DFT results

According to DFT (r2SCAN), Pt1 Sr2 Zn1 (P2_1/m) has a Re(ε) at 633 nm of -2.2 and an imaginary part of the dielectric function at 633 nm of 12.
According to DFT (r2SCAN), Ga1 Ge1 Pt2 Sr1 (P4/nmm) has a reflection dip wavelength λ_dip of 400 nm and a reflectivity at the bottom of the spectral dip of 35 %.